compound  system  functional  remark  CBM weight on Re [%]  E_c(minority spin) − E_c(majority spin) [eV]
Re-substituted 2H-MoTe2 (P63/mmc, 3.12% of Mo replaced, N_Re = 4.1×10²⁰ cm⁻³)  bulk, neutral dopants in a periodic supercell, pristine r2SCAN+rVV10 lattice constants, C2v site symmetry, SOC neglected  r2SCAN on r2SCAN+rVV10 geometries  not checked against measurements; another form is close in energy, and other methods may prefer it  3.4  0.002